formula  symmetry  functional  computed energy gap [eV]
ordered Sn<sub>0.5</sub>Si<sub>0.5</sub>O<sub>2</sub>  Cmcm  HSE06  3.75
Cs<sub>3</sub>Ca<sub>2</sub>I<sub>7</sub>  I4/mmm  HSE06  4.74